InBiTe₂(112̄0) surface (R3m, rhombohedral), t_film = 11.0 Å | r2SCAN | electron affinity (EA) 3.8 eV